| crystal | space group | method | total magnetic moment per atom [μB per atom] |
|---|---|---|---|
| Pb5Ti5O14 | P1 | r2SCAN+U | 0.00 |